Calculated properties

Crystal, Symmetry, System, Method, Result
AgCuO2, No. 12, element: Li, derived from the filling of voids (a learned potential's choice of filling), capacity on filling it with Li 127 mAh/g
Sr2Co3O8, No. 2, element: Li, derived from the filling of voids (a learned potential's choice of filling), capacity on filling it with Li 55 mAh/g
murdochite-type Mg6MnO8, -, -, derived from the filling of voids (the only filling that fitted), capacity on filling it with Li 80 mAh/g
SrCrTeO6, No. 149, -, derived from the filling of voids (a learned potential's choice of filling), capacity on filling it with Li 72 mAh/g
FeCrVO7, No. 12, -, r2SCAN+U, capacity on filling it with Li 97 mAh/g; mean voltage of filling it with Li 3.66 V
CaMoO3, No. 2, element: Li, derived from the filling of voids (a learned potential's choice of filling), capacity on filling it with Li 71 mAh/g
YCrO4, No. 141, -, r2SCAN+U, capacity on filling it with Li 64 mAh/g; mean voltage of filling it with Li 2.49 V
Li2Ti3O6, No. 12, element: Li, derived from the filling of voids (a learned potential's choice of filling), capacity on filling it with Li 103 mAh/g